Pt2Te3 [C2/m], Ge substituting for Pt (next to 3 Pt and 3 Te), 1 in 12 by r2SCAN => electronic density of states near the Fermi level (within about 0.4 eV) 0.350 states/eV per atom
Al3Ga5N6P2 [Cm], point defect B_{Al} (site 3 of 3), 1 in 6 by PBEsol => electronic density of states near the Fermi level (within about 0.4 eV) 0.042 states/eV per atom
Nb3Mo2CrC4N2 [C2/m] by r2SCAN (remark: not the ground state; doubtful) => electronic density of states near the Fermi level (within about 0.4 eV) 0.480 states/eV per atom
Sn3Pt2 [P6_3/mmc], point defect Sc_{Sn} (10-fold site), 4.17% Sc by PBEsol => electronic density of states near the Fermi level (within about 0.4 eV) 0.331 states/eV per atom
MnP-type PdSi [Pnma], Zn substituting for Pd, 1 in 16 by PBEsol => electronic density of states near the Fermi level (within about 0.4 eV) 0.298 states/eV per atom
Al9Y2Sr [R-3m], point defect Y_{i} (q = 0), 48-atom cell by HSEsol => electronic density of states near the Fermi level (within about 0.4 eV) 0.391 states/eV per atom
RhIr6V [P4/mmm] by r2SCAN+rVV10 => electronic density of states near the Fermi level (within about 0.4 eV) 0.872 states/eV per atom
Ti4PbSiN2 [P2/m] by HSE06 (remark: doubtful: the cells may differ in a second way, such as a distortion that only some of them made, so their differences needn't come from the stated change) => electronic density of states near the Fermi level (within about 0.4 eV) 0.368 states/eV per atom, mixing energy relative to Ti2PbN and Ti2SiN in the R-3m structure 38.49 meV atom⁻¹
RhSrGe2Si [I4mm], point defect V_{Ge} (q = 0), 25-atom cell by PBEsol => electronic density of states near the Fermi level (within about 0.4 eV) 0.425 states/eV per atom
α-tungsten carbide, point defect Si_{C}, 5.56% Si by HSE12 => electronic density of states near the Fermi level (within about 0.4 eV) 0.092 states/eV per atom
α-AuTi, point defect Rh_{Au}, 1 in 16 by PBEsol => electronic density of states near the Fermi level (within about 0.4 eV) 0.649 states/eV per atom
V3Mo5 [P4/mmm], Ti substituting for V (site 2 of 2), 16.7% Ti by PBEsol => electronic density of states near the Fermi level (within about 0.4 eV) 0.686 states/eV per atom
BiPtBaO6 [P312], point defect N_{O}, 1 in 18 by HSE06 (remark: doubtful: the cells may differ in a second way, such as a distortion that only some of them made, so their differences needn't come from the stated change) => electronic density of states near the Fermi level (within about 0.4 eV) 0.295 states/eV per atom
Ni2Zr2P3 [P-1], point defect Au_{Ni} (site 1 of 2), 1 in 8 by HSE12s => electronic density of states near the Fermi level (within about 0.4 eV) 0.295 states/eV per atom
In6Cu6La [C2/m], point defect Au_{Cu} (site 1 of 2), 1 in 12 by HSE06 => electronic density of states near the Fermi level (within about 0.4 eV) 0.215 states/eV per atom
In3CuAu2Y2Ca [Cm] by r2SCAN => electronic density of states near the Fermi level (within about 0.4 eV) 0.440 states/eV per atom
Ge2SbS3 [P-1], point defect Se_{Sb}, 1 in 6 by HSE06 => electronic density of states near the Fermi level (within about 0.4 eV) 0.147 states/eV per atom
B2 CuPd, point defect Ag_{Pd}, 1 in 16 by vdW-DF2 => electronic density of states near the Fermi level (within about 0.4 eV) 0.809 states/eV per atom
AuVZr2N [P4/mmm], point defect Cr_{V}, 12.5% Cr by r2SCAN (remark: doubtful) => electronic density of states near the Fermi level (within about 0.4 eV) 0.478 states/eV per atom, degree of spin polarisation around E_F 5.71 %, net μ_spin per cell 0.990 Bohr magnetons, largest on-site spin moment 2.751 Bohr magnetons
MoW4O12 [I4/mmm], W-site vanadium, 1 in 8 by HISS (remark: doubtful: the cells may differ in a second way, such as a distortion that only some of them made, so their differences needn't come from the stated change) => electronic density of states near the Fermi level (within about 0.4 eV) 0.079 states/eV per atom, degree of spin polarisation around E_F -0.92 %, net μ_spin per cell 6.704 Bohr magnetons, largest on-site spin moment 1.613 Bohr magnetons
Au2Nb [P6/mmm], point defect Co_{Au}, 1 in 18 by HSE06 => electronic density of states near the Fermi level (within about 0.4 eV) 0.287 states/eV per atom
Al13Ba7 [P-3m1], point defect Hg_{Al} (11-fold site), 1 in 26 by HSE06 => electronic density of states near the Fermi level (within about 0.4 eV) 0.383 states/eV per atom
AuCo2Si4 [R-3m], point defect Cd_{Au}, 1 in 4 by vdW-DF3-opt2 => electronic density of states near the Fermi level (within about 0.4 eV) 0.369 states/eV per atom
V3C [Pmmn], point defect Vac_{C} (q = 0), 32-atom cell by r2SCAN+D3(BJ)-ATM => electronic density of states near the Fermi level (within about 0.4 eV) 0.688 states/eV per atom